First-principles data

With BEEF-vdW on rescaled rev-vdW-DF2 geometries, we obtain for subsurface interstitial B under the Mo(111) surface (1.9 B atoms/nm², most stable site up to 2.15 Å deep) (remark: the same calculation in rev-vdW-DF2 missed its lab check on pure metals; a host atom moved far off its site) an energy change on absorbing one boron atom from BH3 gas, leaving 3/2 H2 in the gas phase (negative if energy is released) of -0.08 eV and an E − E(B on surface) of 0.85 eV.
With ωB97M-V/SMD//B3LYP-D4, we obtain for the breaking of the Si-N bond by OH⁻(aq) in SiN_x modeled as the cluster SiF3-NHSiH3 (explicit solvation by 2 further H2O, 1 mol dm⁻³ etchant, by an associative mechanism) (remark: this method missed its lab check; ωB97M-V's Si-N barriers are far below those from measured etch rates) a gas-phase electronic contribution to the activation free energy at 25 °C of 89.5 kJ/mol, a continuum solvation contribution to ΔG‡ at 25 °C of -12.8 kJ/mol, a ZPE contribution to ΔG‡ at 25 °C of -12.8 kJ/mol, a thermal enthalpy contribution to the Gibbs free energy of activation at 25 °C of -1.7 kJ/mol and a -TΔS term in the Gibbs free energy barrier at 25 °C of 1.5 kJ/mol.
Calculations on the reaction Al(N(CH3)2)2(acac)* → Al(N(CH3)2)(acac)* + N(CH3)2* on Al/Cu-terminated η2-CuAl(001) (axes b < c < a) (acac: acetylacetonate) with r²SCAN+rVV10//rev-vdW-DF2 (remark: the same calculation in rev-vdW-DF2 missed its lab check) yield an activation barrier relative to the adsorbed reactant of 0.62 eV and a TS energy vs. gas-phase reactant of -2.77 eV.
With RPBE on r²SCAN geometries, we obtain for interstitial Hf in amorphous W50Si20N30 (inserted into the largest voids, then relaxed, average over sites) (remark: the same calculation in r2SCAN missed its lab check; a learned potential made the glass; other atoms move most in some hops; some hops end in hardly any well; the glass settled further at some sites; some hops don't start from their lowest state; single hops understate the barrier to diffusion) a lowest barrier for a single hop of 1.71 eV and a dissolution energy at the saddle point of the lowest-barrier hop, relative to bulk Hf of 0.30 eV.